DFT results

| Compound | Space group | System | Theory | Remark | Result |
|---|---|---|---|---|---|
| Be1 Co2 Ti1 | Fm-3m | (110) in-plane biaxial strain of +0.75% | DFT (PBEsol) | - | mean Fermi velocity 3.284 10⁵ m/s; energy relative to the unstrained cell 1.267 meV/atom; mean in-plane stress, positive in tension 2.867 GPa |
| Cu1 Ta1 | Cmcm | - | DFT (PBE) | doubtful | mean Fermi velocity 3.415 10⁵ m/s |